Calculated properties

PBEsol on r²SCAN+rVV10 geometries predicts that free-standing HfO2(111) (rhombohedral R3 parent phase, thickness of 3 cation layers) (Miller indices based on a 5.1 × 5.1 × 5.1 Å unit cell, unpassivated, surfaces named according to the polarization before relaxation) (remark: not checked against measurements; the film left that phase as it relaxed, and what it became depends on the search) has a surface excess energy per unit area relative to the parent crystal, averaged over both sides of 1.055 J/m^2, an E − E(bulk monoclinic P21/c) of 675.7 meV per cation and an E_vac(P+ face) − E_vac(P− face) of 0.00 eV.
r²SCAN+rVV10 predicts that a free-standing ZrO2 slab (parent phase: tetragonal P42/nmc, orientation: (112), cation layers: 4) (indices defined for lattice constants 3.6, 3.6, 5.2 Å, nothing adsorbed) (remark: not checked against measurements; the film left that phase as it relaxed, and what it became depends on the search) has a surface excess energy per unit area relative to the parent crystal, averaged over both sides of 1.657 J/m^2, an E − E(bulk monoclinic P21/c) of 1017.4 meV per cation and an absolute value of the vacuum-level discontinuity across the film of 0.00 eV.
one-shot HSE06 on r²SCAN+rVV10 orbitals and geometries predicts that a polar o-phase (Pca21) Hf0.5Zr0.5O2 (111) film with 5 layers of metal ions and vacuum on both sides (polar axis along c, alternating Hf and Zr planes, 1 HF adsorbed per 45 Å² surface cell on each side) (remark: not checked against measurements; includes the effect of the field from its faces' net charge) has a slab energy in excess of the bulk crystal and free HF at 0 K, divided by the total area of both surfaces of 0.581 J/m^2, an E − E_ref (ref.: bulk monoclinic P21/c with isolated HF at 0 K) of 230.7 meV per cation and a mean HF uptake energy per molecule, relative to the adsorbate-free film (negative if downhill) of -2.023 eV.